{"formula": "YbMgH4", "sg": "Cmc21", "xc": "r2SCAN shifted to the HSE06 gap", "refractive index in the long-wavelength limit": 2.43, "clamped-ion dielectric permittivity ε(∞)": 5.88, "refractive index n (λ = 589 nm)": 3.58, "birefringence Δn at long wavelengths": 0.046, "refractive-index anisotropy at 589 nm": 0.356, "energy at which direct absorption first reaches 1 per micrometre [eV]": 2.06}
{"formula": "KNaPb2Cl6", "sg": "R3", "xc": "r2SCAN shifted to the HSE06 gap+SOC", "refractive index in the long-wavelength limit": 1.90, "clamped-ion dielectric permittivity ε(∞)": 3.60, "refractive index n (λ = 589 nm)": 1.98, "birefringence Δn at long wavelengths": 0.017, "refractive-index anisotropy at 589 nm": 0.019, "Abbe number": 14}
{"formula": "thorium nitride bromide (ThNBr)", "sg": "P4/nmm", "xc": "r2SCAN+rVV10 shifted to the HSE06 gap", "refractive index in the long-wavelength limit": 2.36, "clamped-ion dielectric permittivity ε(∞)": 5.59, "refractive index n (λ = 589 nm)": 2.44, "birefringence Δn at long wavelengths": 0.068, "refractive-index anisotropy at 589 nm": 0.071, "Abbe number": 24}
{"formula": "Cs3Yb(SO4)3", "sg": "Cc", "xc": "r2SCAN shifted to the HSE06 gap", "refractive index in the long-wavelength limit": 1.51, "clamped-ion dielectric permittivity ε(∞)": 2.29, "refractive index n (λ = 589 nm)": 1.52, "birefringence Δn at long wavelengths": 0.005, "refractive-index anisotropy at 589 nm": 0.006, "Abbe number": 69}